r2SCAN meta-GGA run on Ti2IrN (R-3m, #166) (remark: doubtful) finished: Drude plasma energy (along c) = 3.158 eV
r2SCAN meta-GGA run on SrAu2Zn2 (I4/mmm, #139) (remark: doubtful) finished: Drude plasma energy (along c) = 5.027 eV
DFT (PBEsol) run on TiNbGe (P4/nmm, #129) (remark: doubtful) finished: Drude plasma energy (along c) = 2.912 eV, resistivity times mean free path, ρλ (along c) = 24.67 10⁻¹⁶ Ω m²
DFT (PBEsol) run on BaScPd2Ga2 (P-3m1, #164), constrained to the BaYPd2Ga2 lattice (remark: doubtful) finished: Drude plasma energy (along c) = 2.611 eV